At the r2SCAN meta-GGA level, ordered In0.625Al0.375As0.125P0.125Sb0.75 [Pm] (remark: doubtful: it includes the strain energy of another functional's geometry) shows a ΔH_mix relative to In5Al3As2Sb6 (Pm) and In5Al3P2Sb6 (Pm) of 1.776 meV atom⁻¹.